First-principles data

Within rev-vdW-DF2, the reaction Rh(cod)(Cp)* → Rh(cyclo[CH2CH2CHCHCH2CHCHCH])(Cp)* + H* on Rh(211) precovered with 7.9 O per nm² (1.78 nm² cell, cod: 1,5-cyclooctadiene) (remark: the barrier may be too high, as the path starts above the reactants' lowest state; the layer rearranges into a higher form than its reference, and a lower one may exist) is found to have a C-H distance in the transition state (breaking bond) of 1.48 Å, a magnitude of the transition state's imaginary frequency (rigid slab) of 529 cm-1, a net Bader charge on the adsorbate in the transition state of 0.37 e and a zero-point correction to the forward barrier of -0.09 eV.
Mo((CH3)3CN)2Cl2* → Mo(CH3C(CH2)(CH3)N)((CH3)3CN)Cl2* + H* on Mo(110) with 14.3 Al nm⁻² preadsorbed (1.75 nm² cell) was studied in rev-vdW-DF2, where its C-H distance in the transition state (breaking bond) equals 1.51 Å, its magnitude of the transition state's imaginary frequency (rigid slab) equals 1322 cm-1, its net Bader charge on the adsorbate in the transition state equals -3.68 e and its zero-point correction to the forward barrier equals -0.20 eV.